First-principles data

[r²SCAN+rVV10] clean Si(001)-(2×1) surface with one As substituted just below the reaction site, reaction SiH4(g) → SiH3* + H* (dissociative adsorption) at the two atoms of one dimer (bare Si and bare Si), 2.36 nm² surface cell: new Si-Si bond length in the product = 2.34 Å, bond distance of the new H-Si bond in the product state = 1.49 Å
[r²SCAN+rVV10] Si(001)-(2×1)-H surface with SB steps (rebonded), reaction SiHCl3(g) + H* → SiHCl2* + HCl(g) (exchange with a surface group; the two bonds swap partners) at a surface Si atom that is rebonded to a step, 4.73 nm² surface cell: new Si-Si bond length in the product = 2.33 Å
[r²SCAN+rVV10] clean Si(001)-(2×1) surface with one Ga substituted just below the reaction site, reaction SiH4(g) → SiH3* + H* (dissociative adsorption) at the two atoms of one dimer (bare Si and bare Si), 2.36 nm² surface cell: new Si-Si bond length in the product = 2.34 Å, bond distance of the new H-Si bond in the product state = 1.49 Å
[r²SCAN+rVV10] H-covered Si(001)-2×1, with one C atom just under the site, reaction SiCl2(g) + H* → SiHCl2* (insertion in a surface bond) at a surface Si atom, 2.36 nm² cell: new Si-Si bond length in the product = 2.34 Å, bond distance of the new Si-H bond in the product state = 1.48 Å
[r²SCAN+rVV10] fully strained Si₀.₅Ge₀.₅(001)-(2×1) on the Si lattice, H-covered, in-plane strain −2.0%, reaction SiCl2(g) + H* → SiHCl2* (insertion in a surface bond) at a surface Si atom, 2.36 nm² surface cell (remark: one random arrangement of the alloy): new Si-Si bond length in the product = 2.33 Å, bond distance of the new Si-H bond in the product state = 1.48 Å
[r²SCAN+rVV10] clean Si(001)-2×1, with one P atom just under the site, reaction SiH2Cl2(g) → SiHCl2* + H* (dissociative adsorption) at the two atoms of one dimer (bare Si and bare Si), 2.36 nm² cell: new Si-Si bond length in the product = 2.33 Å, bond distance of the new H-Si bond in the product state = 1.49 Å